Simulation summary

N on O's site in amorphous InGaZnO4; r2SCAN (remark: a learned potential made the glass; not checked against measurements, and a related check on crystals missed; a single hole may be bound too weakly); σ of ε(+1/0) over sites: 0.37 eV; σ of ε(0/-1) over sites: 0.29 eV; standard deviation over sites of the (+1/0) transition level above the valence band maximum: 0.38 eV; standard deviation over sites of the (0/-1) transition level above the valence band maximum: 0.29 eV
the reaction CHCHC(C)O* + O* → CCHC(C)O* + OH* on Mo(321); optB88-vdW//rev-vdW-DF2 (remark: not checked against measurements); ΔEr (each adsorbed species calculated separately): 0.44 eV
bare TiN(100), reaction WF6 → WF5* + F* at a full inhibitor layer of acetic acid (bound by AcOH → C2H3O2* + ½ H2; 5.6 per nm²), 1.78 nm² cell, gas at 10 Pa; transition-state theory on optB88-vdW//r2SCAN+rVV10 (remark: not checked against measurements; from a constrained structure, not a true saddle; other bonds change too; the inhibitors move aside, over an unknown barrier; with estimated vibrations); decadic logarithm of the reverse reaction rate constant, k in s⁻¹, at 400 °C: 7.5
the aqueous reaction HF + GaCl2(PH2)(H2O) → PH3 + GaFCl2(H2O), undissociated molecules at 1 mol/L in pure water, no explicit solvent; r2SCAN-D4/SMD//B3LYP-D4 (remark: checked against only a few measurements; the continuum hydrates HF too weakly); change in Gibbs energy on reaction at 25 °C: -46.9 kJ/mol
surface reaction Ti(CH₃)Cl_ads → TiCl_ads + CH₃_ads on C54 TiSi₂(111), Si termination; harmonic transition-state theory on r2SCAN+rVV10//rev-vdW-DF2 (remark: the same calculation in rev-vdW-DF2 missed its lab check on barriers); log10 of the rate constant of the forward reaction in s⁻¹ at 200 °C: 11.6; log10 of the rate constant of the forward reaction in s⁻¹ at 300 °C: 11.8; log10 of the rate constant of the forward reaction in s⁻¹ at 400 °C: 12.0; 300 °C reverse rate constant per site at unit coverages, log10(k/s⁻¹): 8.1
amorphous Si₃N₄ with 4.3 NH₂ and 4.3 NH per nm², with adsorbed C₂H₆, coverage 0.86 per nm², intact; HSE06-D3//r2SCAN+rVV10 (remark: not checked against measurements; one small patch, and a learned potential made the glass; the surface is metastable, as it has a lower form); E_slab+ads − E_slab − E_ads,free: -0.35 eV
unsupported (010) nanosheet comprising 2 cationic layers of m-Hf₀.₅Zr₀.₅O₂ (P21/c), Hf and Zr in alternate planes, bare; r2SCAN+rVV10 (remark: not checked against measurements; it may have no barrier to the lower form; only metastable); vertical distance from cation layer 1 to cation layer 2, counted from the face where the vacuum level is higher: 2.584 Å
amorphous HfO₂ (6.7 F nm⁻²), reaction HfCl* + F* + SiCl4(g) → HfCl2* + SiFCl3(g) at a top Hf atom (originally bonded to 5 F and 1 O), 1.19 nm² cell; HSE06-D3(BJ)//r2SCAN+rVV10 (remark: not checked against measurements; a state may be metastable; one patch of a glass that a learned potential made; the surface is metastable, as it has a lower form); reaction energy of the ligand uptake step: -0.30 eV
one Bi atom on free-standing pristine monolayer 1H-MoTe2, at the transition state for passing through; r2SCAN+rVV10; vertical distance from the sheet midplane: 4.37 Å; net atomic charge of Bi from Bader analysis: 0.37 e; Hirshfeld magnetic moment of Bi: 0.56 Bohr magnetons; net spin magnetization: 1 Bohr magnetons; minimum Bi–Te separation: 2.65 Å; energy cost of deforming the sheet: 4.73 eV
wurtzite GaN [P63mc], N on Ga's site, charge +1, spin 1/2, about C3v symmetry, nucleus: Ga with 4 N at 1.91 to 2.04 Å, 2.91 Å from the atom with the most spin, mean of 3 alike; r2SCAN on HSE06 geometries; CQ(⁶⁹Ga): 27.2 MHz; site spin magnetisation (Voronoi-cell integration): 0.017 electrons
unimolecular decomposition Ba(OH)₂⁻ → OH + Ba(OH)⁻ in vacuum; ωB97M-V//ωB97X-D3(BJ) (remark: not checked against measurements); D(0 K): 4.13 eV
C (carbon) [Fd-3m], As-H pair (As_{C}–Hᵢ), charge 0, C3v symmetry, local vibrational mode: the 2nd highest of 2, 2-fold degenerate; r2SCAN; fraction of the mode's kinetic energy localized on the defect's H atom: 0.94
YPdZn [Pnma], r2SCAN structure, axes b < a < c; LAK; ballistic conductance per unit area across the (111) plane: 0.556 ×10¹⁵ S/m²
CH₃ on N-terminated ε-TaN(10-11); detailed balance with unit sticking on r2SCAN+rVV10//rev-vdW-DF2 (remark: the same calculation in rev-vdW-DF2 missed its lab check on binding energies); log₁₀ of the desorption rate coefficient in s⁻¹ at 200 °C: -12.2; log₁₀ of the desorption rate coefficient in s⁻¹ at 300 °C: -7.4; log₁₀ of the desorption rate coefficient in s⁻¹ at 400 °C: -4.0
wurtzite AlN with Ca on 4.17% of the cation sites and Ge on 4.17% of the cation sites, stress-free, one quasi-random Al44Ca2Ge2N48 cell; PBEsol (remark: the same calculation in HSE06 missed its lab check); calculated energy gap (counting any defect levels): 3.25 eV
α-Al2O3 [R-3c], interstitial Ir, net spin 0 μB at charge +1 and 1 μB at charge 0; r2SCAN + one-dimensional multiphonon theory with HSE06 coupling (remark: one charge is never the lowest (negative U); from an extrapolated curve; depends on where the coupling is taken; such values missed their lab check badly, and real capture can be far faster); electron-capture cross section of the +1 charge state at 300 K, direct multiphonon process: 9.3e-14 cm²
layered hexagonal (held flat) AlN with In on 16.7% of the cation sites, clamped to the wurtzite phase's (0001) plane at +3% biaxial strain, one quasi-random Al40In8N48 cell; r2SCAN+rVV10 (remark: not checked against measurements); total energy relative to the wurtzite-structure film: 302.4 meV per formula unit
LuPt [Pnma], r2SCAN structure, axes b < c < a; r2SCAN; (ρ₀λ)_a, constant mean free path: 14.7 ×10⁻¹⁶ Ω m²; (ρ₀λ)_b, constant mean free path: 11.9 ×10⁻¹⁶ Ω m²; resistivity–mean free path product for transport along c, constant-λ approximation: 22.4 ×10⁻¹⁶ Ω m²; ρλ (constant λ, from direction-averaged σ): 15.2 ×10⁻¹⁶ Ω m²
the reaction Al(C2H5)* + H* → Al* + C2H6* on Al/Ir-terminated IrAl(110); rev-vdW-DF2 (remark: this method puts whole depositions too far uphill); ΔEr (each adsorbed species calculated separately): 0.78 eV
amorphous In-Ga-Zn-O (In:Ga:Zn = 2:2:1), O atom (bonded to 1 In, 1 Ga and 1 Zn at 1.88 to 2.06 Å), defect-free, quenched sample 4; LAK on r2SCAN geometries (remark: such values missed their lab check; a learned potential made the glass); ¹⁷O quadrupolar coupling constant C_Q: 4.40 MHz
TaSi₂ (tantalum disilicide) [P6₂22], Ge diffusion by exchange with a vacancy, on Si's site, paired with a vacancy of Si; RPBE on r2SCAN geometries (remark: not checked against measurements; activation energies built on it missed their lab check); in-plane migration barrier, (001) plane: 0.85 eV; upper-bound activation energy for migration in three dimensions: 0.88 eV; energy of the highest solute–vacancy exchange transition state above the lowest-energy solute–vacancy pair: 0.47 eV
the gas-phase dissociative electron attachment e⁻ + SiClI2 → SiClI + I⁻; B2GP-PLYP-D3(BJ)//ωB97X-D3(BJ) (remark: not checked against measurements); thermodynamic energy threshold E_thr at 0 K: -1.36 eV
amorphous In-Ga-Zn-O (In:Ga:Zn = 10:1:1), H atom (of a hydroxyl; nearest O at 0.983 and 1.96 Å; its O has In at 2.11 Å (which has 6 O), In at 2.14 Å (6 O)) at interstitial H (charge -1; as a hydroxyl; nearest metals In at 2.6 Å, Ga at 2.7 Å, In at 2.7 Å, In at 3.1 Å and Zn at 3.2 Å); LAK on r2SCAN geometries (remark: such values missed their lab check, which had only other elements; a learned potential made the glass; metals trap two of the electrons, and in HSE06 such forms are almost never as stable as charge +1; includes a lasting rearrangement of the glass); quadrupolar coupling C_Q(²H): 0.241 MHz; quadrupolar asymmetry parameter ηQ: 0.07
amorphous In-Zn mixed oxide with a molar In-to-Zn ratio of 1:2, O atom (bonded to 1 In and 2 Zn; 2.89 Å from the defect) at interstitial H (charge -1; as H on metal; nearest metals Zn at 1.7 Å, Zn at 1.8 Å, In at 2.1 Å, Zn at 3.1 Å and Zn at 3.7 Å); LAK on r2SCAN geometries (remark: such values missed their lab check; a learned potential made the glass; usually not the lowest form at this charge); ¹⁷O quadrupolar coupling constant C_Q: 2.36 MHz
electron-induced heterolytic cleavage of gas-phase BaCl into the Ba cation and the Cl anion; CCSD(T)//ωB97X-D3(BJ) (remark: not checked against measurements); thermodynamic energy threshold E_thr at 0 K: 6.20 eV
ScF3(100) at its fivefold site, reaction Sc* + F* + Ga(NMe2)3(g) → Sc(NMe2)* + GaF(NMe2)2(g) at a top Sc atom (originally bonded to 5 F), 1.62 nm² cell; ωB97M-V//r2SCAN+rVV10 (remark: not checked against measurements; a state may be metastable); reaction energy of the ligand uptake step: 0.35 eV
W on Se's site in free-standing monolayer WSe2 (2H) under 2% biaxial compression; HSE06; preferred charge state when the Fermi level lies at the middle of the band gap: 0.00 e; most positive thermodynamically stable charge: 1 e; lower limit of the stable charge-state range: -1 e
m-zirconia, Te dopant on an O site, on the O site with 4 Zr neighbours at a mean 2.21 Å, net spin 0 μB at charge +4 and 1 μB at charge +3; HSE06 (remark: it has rearranged away from the named sites; one charge is never the lowest (negative U); an unsure charge correction; the host also self-traps holes; such barriers missed their lab check, and real ones can be far lower); classical hole-capture energy barrier from the crossing of the configuration-coordinate curves, initial charge +3: 0.47 eV; Marcus barrier for hole capture in charge state +3: 0.48 eV
gas-phase electron-impact dissociative ionization e + PbS₂ → PbS⁺ + S + 2e; B2GP-PLYP-D3(BJ)//ωB97X-D3(BJ) (remark: not checked against measurements); thermodynamic energy threshold E_thr at 0 K: 10.53 eV
hydroxylated α-cristobalite SiO₂(101) (4.9 OH/nm², single silanols), etch step (*O)2SiF2 + CF4(g) → (*O)SiF3 + *OCF3 (CF4 breaking the Si-O back bond; once the site has reacted with 1 HF), 1.63 nm² cell; transition-state theory on HSE06-D3(BJ)//r2SCAN+rVV10 with a ωB97M-V cluster correction (remark: r2SCAN+rVV10 missed its lab check on barriers); log₁₀ of the barrier-crossing rate (s⁻¹ per free site) from the gas phase at 25 °C and 1 Torr: -52.5; log₁₀ of the barrier-crossing rate (s⁻¹ per free site) from the gas phase at 250 °C and 1 Torr: -29.4; log₁₀ of the barrier-crossing rate (s⁻¹ per free site) from the gas phase at 600 °C and 1 Torr: -16.9; log₁₀[k(25 °C)/s⁻¹] for reaction from the adsorbed complex: -44.9; log₁₀[k(250 °C)/s⁻¹] for reaction from the adsorbed complex: -21.0
parallel bilayer of MoSe2 with its upper layer shifted 5/12 of the cell's long diagonal from AbA AbA stacking, at +4% biaxial strain, sites lettered from the bottom, anions in capitals, AbA BcB is at 1/3; r2SCAN+rVV10 (remark: not checked against measurements); energy difference ΔE with respect to the AbA BcB stacking order: 10.38 meV per unit cell; interlayer gap Δz between the interfacial atomic planes: 3.249 Å; change in electrostatic potential from the bottom vacuum to the top vacuum: -39.0 mV
neutral H atom interacting with a neutral Co atom in vacuum, lowest electronic state found, positive if the Co end is positive; scalar-relativistic r2SCAN; electric dipole moment μ(r = 1.2 Å): 2.07 D